DFT results

Within BEEF-vdW, the (111) surface of Pd3Ag (Pm-3m) (11.3 Å film) (remark: doubtful: it includes the strain energy of another functional's geometry) is found to have a surface energy σ of 1.15 J m⁻².
Within hybrid DFT (HSE06), ordered Cd0.8Hg0.2Se (I-4m2) is found to have a calculated band gap of 1.08 eV.
Au incorporated on the Cd sublattice (Au_Cd) in Cd2HgS2Te (I-4m2) (1-in-10 replacement) was studied in DFT (LDA), where its calculated E_gap (HOMO-LUMO) equals 0.000 eV.
Within PET-MAD-S 1.6 (machine-learned potential), PdTe4Y5 (I4/m) is found to have a mean atomic volume of 29.2 Å³/atom.
Within AM05, Ge substituting for Bi in rhombohedral Bi (R-3m) (1 in 32) (remark: doubtful: it includes the strain energy of another functional's geometry) is found to have a substitutional energy of 0.70 eV.
AuInPd4(100) surface (C2/m) (12.6 Å thick film) was studied in vdW-DF-C09, where its density of states N(E) averaged over approximately EF ± 0.2 eV equals 0.507 states/eV per atom.
B6CrHf2 (P6/mmm) was studied in DFT-PBEsol, where its calculated band gap equals 0.00 eV.
full-Heusler HfNi2Sn (Fm-3m) was studied in AM05, where its density of states N(E) averaged over approximately EF ± 0.4 eV equals 0.573 states/eV per atom.